harmonic transition-state theory on optB88-vdW//rev-vdW-DF2 run on the reaction CoCp(CO)2* → Co(cyclo[CCHCHCHCH])(CO)2* + H* on Co/Si-terminated CoSi(100) precovered with 5.1 CH3 per nm², 1.56 nm² cell (remark: the same calculation in rev-vdW-DF2 missed its lab check on clean surfaces' barriers; may be too fast, as any rise to the separated fragments isn't counted) finished: log10 of the forward rate constant in s⁻¹ at 200 °C = 10.6, log10 of the forward rate constant in s⁻¹ at 300 °C = 10.9, log10 of the forward rate constant in s⁻¹ at 400 °C = 11.2, log10(s_r) at 300 °C, with s_r the reactive sticking coefficient without blocking by the layer = 0.0
harmonic transition-state theory on optB88-vdW//rev-vdW-DF2 run on reaction Mo((CH3)3CN)2Cl2* + Si* → Mo((CH3)3CN)2Cl* + SiCl* on Mo(110) precovered with 11.4 Si per nm², surface cell area 1.75 nm² (remark: the same calculation in rev-vdW-DF2 missed its lab check on clean surfaces' barriers; the surface itself rearranges; an adsorbed state may be short-lived; may be too fast, as any rise to the separated fragments isn't counted) finished: log₁₀(k_1/s⁻¹), forward step, per site with θ = 1 for each adsorbed reactant, T = 200 °C = 7.7, log₁₀(k_1/s⁻¹), forward step, per site with θ = 1 for each adsorbed reactant, T = 300 °C = 8.6, log₁₀(k_1/s⁻¹), forward step, per site with θ = 1 for each adsorbed reactant, T = 400 °C = 9.2
harmonic transition-state theory on optB88-vdW//rev-vdW-DF2 run on reaction Ru(cymene)(chd)* → Ru(cyclo[C(CH(CH2)(CH3))CHCHC(CH3)CHCH])(chd)* + H* on Ru(10-15) precovered with 0.6 cymene per nm², 1.69 nm² cell, chd: 1,3-cyclohexadiene, cymene: p-cymene (remark: the same calculation in rev-vdW-DF2 missed its lab check on clean surfaces' barriers; an adsorbate's ring lies on the surface, and has nearly left its metal; it may split as it lands; the search may have missed a lower arrangement of the layer; may be too fast, as any rise to the separated fragments isn't counted) finished: log10 of the forward rate constant in s⁻¹ at 200 °C = 6.3, log10 of the forward rate constant in s⁻¹ at 300 °C = 7.5, log10 of the forward rate constant in s⁻¹ at 400 °C = 8.3
harmonic transition-state theory on r2SCAN+rVV10//rev-vdW-DF2 run on reaction NiCp(NO)* + H* → Ni(NO)* + CpH* on Al-terminated NiAl(100) (remark: the same calculation in rev-vdW-DF2 missed its lab check on barriers; an adsorbate's ring lies on the surface, and has nearly left its metal; only an estimate, as no saddle converged) finished: log₁₀(k_1/s⁻¹), forward step, per site with θ = 1 for each adsorbed reactant, T = 200 °C = -8.9, log₁₀(k_1/s⁻¹), forward step, per site with θ = 1 for each adsorbed reactant, T = 300 °C = -5.0, log₁₀(k_1/s⁻¹), forward step, per site with θ = 1 for each adsorbed reactant, T = 400 °C = -2.2
harmonic transition-state theory on rev-vdW-DF2 run on surface reaction SiHCl3* → SiHCl2* + Cl* over Si-terminated NiSi2(111) with a preadsorbed Cl density of 8.7 per nm², surface cell area 1.15 nm² (remark: this method missed its lab check on clean surfaces' barriers; the surface itself rearranges; the barrier may be too high, as the path starts above the reactants' lowest state; the layer rearranges into a higher form than its reference, and a lower one may exist) finished: log10 of the forward rate constant in s⁻¹ at 200 °C = -18.6, log10 of the forward rate constant in s⁻¹ at 300 °C = -13.3, log10 of the forward rate constant in s⁻¹ at 400 °C = -9.6
harmonic transition-state theory on optB88-vdW//rev-vdW-DF2 run on reaction AlH3(N(CH3)3)* → AlH2(N(CH3)3)* + H* on Al-terminated θ-CuAl2(001) precovered with 21.9 Cu per nm², surface cell area 1.46 nm² (remark: the same calculation in rev-vdW-DF2 missed its lab check on clean surfaces' barriers; the surface itself rearranges; the layer rearranges into a lower form than its reference; an adsorbed state may be short-lived; it may split as it lands; the layer has a lower arrangement that the search missed; counts from the reactant's rearranged layer; the layer is metastable; may be too fast, as any rise to the separated fragments isn't counted) finished: log10 of the forward rate constant in s⁻¹ at 200 °C = 12.3, log10 of the forward rate constant in s⁻¹ at 300 °C = 12.4, log10 of the forward rate constant in s⁻¹ at 400 °C = 12.5
harmonic transition-state theory on r2SCAN+rVV10//rev-vdW-DF2 run on the reaction Al(CH3)2F* → Al(CH3)F* + CH3* on Al/Co-terminated CoAl(110) (remark: the same calculation in rev-vdW-DF2 missed its lab check on barriers; the slab's lower magnetic state isn't used) finished: log10 of the forward rate constant in s⁻¹ at 200 °C = 10.8, log10 of the forward rate constant in s⁻¹ at 300 °C = 11.1, log10 of the forward rate constant in s⁻¹ at 400 °C = 11.2, log10 of the reverse rate constant in s⁻¹ at 300 °C, per site at unit coverages = 2.3, log10 γ at 300 °C, γ = reaction probability per gas-surface collision = 0.0
harmonic transition-state theory on r2SCAN+rVV10//rev-vdW-DF2 run on the reaction Al(N(CH3)2)2I* → Al(N(CH3)2)I* + N(CH3)2* on Al/Cu-terminated η2-CuAl(001) (axes b < c < a) (remark: the same calculation in rev-vdW-DF2 missed its lab check on barriers; the barrier may be too low, as DFT didn't follow the whole path) finished: log10 of the forward rate constant in s⁻¹ at 200 °C = 2.5, log10 of the forward rate constant in s⁻¹ at 300 °C = 4.5, log10 of the forward rate constant in s⁻¹ at 400 °C = 5.9, log10 of the reverse rate constant in s⁻¹ at 300 °C, per site at unit coverages = 6.8, log10 γ at 300 °C, γ = reaction probability per gas-surface collision = 0.0
harmonic transition-state theory on rev-vdW-DF2 run on the reaction SiI3N(C(CH3)(NCH3))(CH3)* → Me-amd* + SiI3* on Ni/Si-terminated NiSi(010) (axes b < a < c), Me-amd: N,N'-dimethylacetamidinate (remark: this method missed its lab check on barriers; a lower, chelated state may have been missed; the path may rise further; only an estimate, as no saddle converged; further bonds break past the saddle) finished: log10 of the forward rate constant in s⁻¹ at 200 °C = 8.1, log10 of the forward rate constant in s⁻¹ at 300 °C = 8.9, log10 of the forward rate constant in s⁻¹ at 400 °C = 9.5
harmonic transition-state theory on optB88-vdW//rev-vdW-DF2 run on decomposition of Ti(C6H6)2* to Ti(C6H6)* + C6H6* on C54-structured TiSi2(111) with Si termination and a precoverage of 3.9 N(CH3)2/nm², surface cell area 1.82 nm² (remark: the same calculation in rev-vdW-DF2 missed its lab check on clean surfaces' barriers; the barrier may be too high, as the path starts above the reactants' lowest state; the layer rearranges into a higher form than its reference, and a lower one may exist; the search may have missed a lower arrangement of the layer; DFT didn't follow the whole path; may be too fast, as any rise to the separated fragments isn't counted) finished: log10 of the forward rate constant in s⁻¹ at 200 °C = -9.5, log10 of the forward rate constant in s⁻¹ at 300 °C = -5.9, log10 of the forward rate constant in s⁻¹ at 400 °C = -3.4, log10(s_r) at 300 °C, with s_r the reactive sticking coefficient without blocking by the layer = -16.5
harmonic transition-state theory on rev-vdW-DF2 run on MoF6(a) → MoF5(a) + F(a) on Si-terminated t-MoSi2(112) predosed to a coverage of 6.5 Cl atoms/nm², surface cell area 1.24 nm² (remark: this method missed its lab check on clean surfaces' barriers; the surface itself rearranges; the layer rearranges into a higher form than its reference, and a lower one may exist; may include a further rebuilding of the surface; may be too fast, as any rise to the separated fragments isn't counted) finished: log10 of the forward rate constant in s⁻¹ at 200 °C = 10.1, log10 of the forward rate constant in s⁻¹ at 300 °C = 10.5, log10 of the forward rate constant in s⁻¹ at 400 °C = 10.8
harmonic transition-state theory on RPBE//rev-vdW-DF2 run on the reaction H2* + Cl* → HCl* + H* on Rh(211) precovered with 5.6 Cl per nm², 1.07 nm² cell finished: log₁₀(k_1/s⁻¹), forward step, per site with θ = 1 for each adsorbed reactant, T = 200 °C = 4.7, log₁₀(k_1/s⁻¹), forward step, per site with θ = 1 for each adsorbed reactant, T = 300 °C = 6.1, log₁₀(k_1/s⁻¹), forward step, per site with θ = 1 for each adsorbed reactant, T = 400 °C = 7.2, log10 of the reverse rate constant in s⁻¹ at 300 °C, per site at unit coverages = 5.4